First-principles data

| compound | symmetry | case | theory | remark | energy of substitution [eV] |
|---|---|---|---|---|---|
| tetragonal Al<sub>5</sub>Cu<sub>3</sub>NiCo | P4mm, No. 99 | Zn atom occupying an Al lattice site (ZnAl) (site 5 of 5), site fraction 1/20 | DFT (PBEsol) | - | 0.3 |
| Au | Fm-3m | Ir substituting for Au, 1 in 27 | HSE06 hybrid DFT | doubtful | 1.3 |
| rhombohedral Ru<sub>2</sub>SnPbO<sub>6</sub> | R3, No. 146 | vanadium atom occupying a Ru lattice site (site 1 of 2), site fraction 1/6 | vdW-DF-cx | doubtful: it includes the strain energy of another functional's geometry | -4.7 |
| hexagonal Al<sub>6</sub>Pd<sub>4</sub>Ca | P-6m2, No. 187 | Ni atom occupying a Pd lattice site (NiPd) (9-fold site), site fraction 1/12 | SevenNet-l3i5 (machine-learned potential) | - | 0.2 |